Computed values

r2SCAN+D3(BJ) run on La4Sb2S3 (#164) finished: ρ = 5.196 g/cc, average nearest-neighbor distance ⟨dNN⟩ = 2.970 Å, lattice parameter a = 4.478 Å, cell parameter along the c axis = 16.48 Å, mean first-shell distance at the La site = 3.008 Å
optB86b-vdW run on K4SiGeP4 (#23), -2% uniaxial strain along [001] finished: theoretical band gap Eg = 1.03 eV
HSE06 hybrid DFT run on TiMgN2 (#166), +2% biaxial strain in the (0001) plane finished: volume = 10.0 A^3/atom
rVV10 run on Pb2GeO4 (lead orthogermanate) (#1), on the lattice of SnPb2O4 (remark: without LO-TO splitting) finished: highest-frequency Γ mode without LO–TO splitting = 610 cm⁻¹
DFT-LDA run on GaS (R-3m), +0.75% shear strain between [11-20] and [0001] finished: lowest q = 0 optical phonon frequency ν_opt (minus sign if imaginary) = 72.92 cm⁻¹
DFT-LDA run on wurtzite-derived Mg2SbN3 (Cmc21) finished: theoretical band gap Eg = 1.60 eV
PBEsol+DMFT run on AgZrNb (#107) finished: largest lasting magnetic moment of any d shell in the paramagnetic regime = 0.144 Bohr magnetons, largest instantaneous d-electron local moment = 1.774 Bohr magnetons, quasi-particle mass in units of the bare band mass = 1.060
DFT (PBEsol) run on ZnBeSe2 (#33) finished: theoretical band gap Eg = 2.53 eV
vdW-DF run on Au2MgCa (#123), +2.4% shear strain between [100] and [001] finished: density of states N(E) averaged over approximately EF ± 0.2 eV = 0.410 states/eV per atom, mean Fermi velocity ⟨vF⟩ = 8.129 10⁵ m/s, E(ε) − E(0) = 1.069 meV per atom, shear stress = 0.683 GPa
r2SCAN meta-GGA run on CuPt-ordered AlInP2 (#160) finished: lattice parameter a = 4.017 Å, cell parameter along the c axis = 19.73 Å, ρ = 3.681 g/cc, average nearest-neighbor distance ⟨dNN⟩ = 2.410 Å, shortest P–X distance (X in the first shell) = 2.354 Å, longest P bond length in the first coordination shell = 2.558 Å
PET-OMAD-S (machine-learned potential) run on TiSi2C3 (#25) finished: lowest q = 0 optical phonon frequency ν_opt (minus sign if imaginary) = 126.5 cm⁻¹
PET-OMat-S (machine-learned potential) run on Ti3ScN4 (#65) finished: lowest q = 0 optical phonon frequency ν_opt (minus sign if imaginary) = 174.5 cm⁻¹
PET-OMat-S (machine-learned potential) run on Ca2Cs4TeS3 (#8) finished: maximum zone-centre vibrational frequency of the computational cell = 283.6 cm⁻¹, ΔH_mix relative to Cs2CaTe2 (Ibam) and Cs2CaS2 (Ibam) = 4.480 meV per atom
N12-SX run on Mn2MoSi (#225) finished: theoretical band gap Eg = 0.00 eV
PET-OMat-S (machine-learned potential) run on Cu3SbS4 (#215), -1.2% uniaxial strain along [111] finished: lowest q = 0 optical phonon frequency ν_opt (minus sign if imaginary) = 64.75 cm⁻¹
SevenNet-0 (machine-learned potential) run on Hg4Be2TeSe5 (#8) finished: E_f = -0.35 eV atom⁻¹
DFT-LDA run on SnGeSi2O8 (#71) finished: volume = 9.1 A^3/atom
DFT (PBEsol) run on Cs2NbO3F (I4mm) finished: E_f = -2.57 eV atom⁻¹
PBE0 run on Al3InSb4 (#156), +1% biaxial strain in the (11-20) plane finished: theoretical band gap Eg = 1.82 eV
r2SCAN meta-GGA run on Zn2Be2Se3Te (#160) finished: lattice parameter a = 3.917 Å, cell parameter along the c axis = 38.59 Å, ρ = 4.986 g/cc, average nearest-neighbor distance ⟨dNN⟩ = 2.330 Å
r2SCAN meta-GGA run on NiMg5 (#123) finished: lattice parameter a = 3.130 Å, cell parameter along the c axis = 11.79 Å, ρ = 2.591 g/cc, average nearest-neighbor distance ⟨dNN⟩ = 2.885 Å
DFT (PBEsol) run on Cu2NiSiSe4 (Fmm2) finished: E_f = -0.24 eV atom⁻¹
DFT (PBEsol) run on V2RhC (P63/mmc) finished: E_f = -0.54 eV atom⁻¹
DFT-LDA run on PbAl4 (#87) finished: density of states N(E) averaged over approximately EF ± 0.2 eV = 0.438 states/eV per atom
HSE06 hybrid DFT run on PdCs2Se2 (#71) finished: theoretical Eg (direct) = 2.375 eV
BEEF-vdW run on BaZn4La (F-43m) finished: density of states N(E) averaged over approximately EF ± 0.2 eV = 0.867 states/eV per atom
r2SCAN meta-GGA run on CoSrSi (#129) finished: E_f = -0.43 eV atom⁻¹
HSE06+D3(BJ) run on Ta2CTe2 (#166), on the lattice of Ta2CSe2 (remark: without LO-TO splitting) finished: highest-frequency Γ mode without LO–TO splitting = 669 cm⁻¹
MACE-MPA-0 (machine-learned potential) run on Zn2SSe (#115), at 1.5 GPa (remark: without LO-TO splitting) finished: highest-frequency Γ mode without LO–TO splitting = 307 cm⁻¹
HSE06 hybrid DFT run on AlLa2SrO (#123) finished: elastic stiffness coefficient c33 = 103.9 GPa, elastic stiffness coefficient c44 = 42.22 GPa, Poisson's ratio (Hill) = 0.225, speed of sound (longitudinal, polycrystalline) = 4.742 km s⁻¹, transverse elastic wave velocity in the polycrystal = 2.826 km s⁻¹, Debye characteristic temperature from elastic data = 314.4 K
r2SCAN meta-GGA run on Al2RhZr (#123) finished: ab-plane ρ × λ = 9.944 10⁻¹⁶ Ω m², ρλ figure of merit for c-axis transport = 19.40 10⁻¹⁶ Ω m²
DFT (PBEsol) run on Cs2CaCl2I2 (I4/mmm) (remark: without LO-TO splitting) finished: highest-frequency Γ mode without LO–TO splitting = 244 cm⁻¹